crystal  case  theory  remark  closest Mo(ads)–Si(surf) contact [angstrom]  shortest Mo(adsorbate)–Mo(surface) bond length [angstrom]  closest Cl(ads)–Si(surf) contact [angstrom]  closest O(ads)–Si(surf) contact [angstrom]  length of the Mo–Cl bond in the adsorbed state [angstrom]  longest Mo–O bond in the adsorbed species [angstrom]
MoO2Cl_ad on the Si termination of tetragonal MoSi2(112) already bearing O adatoms at an areal density of 12.1 nm⁻²  1.24 nm² cell  rev-vdW-DF2  the surface itself rearranges; the layer rearranges into a higher form than its reference, and a lower one may exist; the layer has a lower arrangement that the search missed; may include a further rebuilding of the surface  2.46  3.27  2.21  1.67  2.58  1.91